According to r²SCAN, an O atom (bonded to 1 In and 2 Ga; 2.69 Å from the defect) at an O vacancy holding one H (charge -1; as H on metal; the missing O was bonded to 3 Ga and 1 Zn; nearest metals Ga at 1.5 Å, Ga at 1.8 Å, Zn at 2.2 Å, Ga at 2.4 Å and Zn at 3.4 Å) in amorphous InGaZnO_x (In/Ga/Zn molar ratio 1/4/1) (remark: not checked against measurements; a learned potential made the glass; it may ionize in a larger cell; metals trap two of the electrons, and in HSE06 such forms are almost never as stable as charge +1; without the cell's charged background, about 0.2 eV higher per unit of positive charge; with the core hole its sign may differ) has an O 1s binding energy shift in the initial-state approximation, relative to the O mean in the pristine film of -0.20 eV and an initial-state ΔBE(O 1s) vs. the same atom without the defect of -0.04 eV.